r2SCAN on HSE06 geometries predicts that Tc replacing Hf in baddeleyite-type hafnium dioxide (charge -2, spin 1/2, about C1 symmetry, nucleus: O with 3 Hf at 2.08 to 2.12 Å, 2.66 Å from the atom with the most spin) has a ¹⁷O quadrupole coupling constant of 1.38 MHz and a spin density integrated over the atom's Voronoi cell of 0.042 electrons.